First-principles data

formula  case  method  remark  Al-C distance in the transition state (breaking bond) [Å]  magnitude of the transition state's imaginary frequency (rigid slab) [cm-1]  net Bader charge on the adsorbate in the transition state [e]  zero-point correction to the forward barrier [eV]
Al–C2H5 bond cleavage in Al(Me-amd)(C2H5)* to give Al(Me-amd)* and C2H5* on the Al/Ir-terminated (110) surface of IrAl  Me-amd: N,N'-dimethylacetamidinate  rev-vdW-DF2  an earlier saddle may be higher  2.92  41  0.99  -0.04